Calculated properties

CuMn2TiO6 in P-1, triclinic / r²SCAN / ρ 5.17 g cm⁻³ / energy relative to competing phases 60 meV/atom / crystal binding energy relative to isolated atoms 5.36 eV/atom
SrLaTi2O6 in Imm2 / r2SCAN+U / maximum atomic magnetic moment μ_max 0.36 μB / magnetic polarization J 0.10 T / absolute DOS spin polarization at E_F 100 % / energy gain of the FM state over the most stable alternative spin configuration 9 meV per magnetic atom
NaFe2F6 in C2 / r2SCAN+U / ρ 3.60 g cm⁻³ / energy relative to competing phases 16 meV/atom
KBe2AlF8 in C2/m / HSE06 / calculated minimum vertical gap between the valence and conduction bands 9.66 eV
MgZnS2 in Pna21, orthorhombic / HSE06 / calculated minimum vertical gap between the valence and conduction bands 4.08 eV
BaMg5Sb4 in Pmmn, orthorhombic / HSE06 / calculated minimum vertical gap between the valence and conduction bands 1.10 eV
LiMnPdGe in F-43m / r²SCAN / maximum atomic magnetic moment μ_max 4.02 μB / magnetic polarization J 0.86 T / absolute DOS spin polarization at E_F 36 % / energy gain of the FM state over the most stable alternative spin configuration 63.2 meV per magnetic atom
LiCo(PO4)F in P-1, triclinic / r²SCAN / calculated energy band gap 1.29 eV
Y2NH3 in I-42d, tetragonal / r²SCAN / enthalpy of formation -1.07 eV/atom
CdPdF6 in R-3, rhombohedral / r2SCAN+rVV10 / enthalpy of formation -1.89 eV/atom
Li2Ag2SnTe4 in Ccce, orthorhombic / r²SCAN / calculated minimum vertical gap between the valence and conduction bands 0.96 eV
HgIn2Te2 in R-3m, rhombohedral / r2SCAN+rVV10 / ρ 6.17 g cm⁻³ / crystal binding energy relative to isolated atoms 2.46 eV/atom
potassium lithium sulfate (KLiSO4) in R3, rhombohedral / PBEsol, harmonic / softest optical mode frequency at q = 0 in GGA-PBEsol (negative if unstable) -39 cm^-1 / highest zone-centre vibrational frequency in PBEsol neglecting LO–TO splitting 1098 cm^-1 / lowest cell-doubling zone-boundary phonon frequency from PBEsol (imaginary frequencies given as negative) -42 cm^-1 / most negative phonon frequency (PBEsol, 0 if no imaginary modes) -42 cm^-1 / highest phonon frequency calculated with PBEsol 1182 cm^-1
Li8LaAl4 in I4/mmm, tetragonal / PBE / calculated energy band gap 0.00 eV
ditellurium iodide (Te2I) in P4/mmm, tetragonal / r2SCAN+rVV10 / net magnetic moment μ 0.00 Bohr magnetons per atom
TaSBr3 in P-1, triclinic / HSE06 / calculated energy band gap 2.51 eV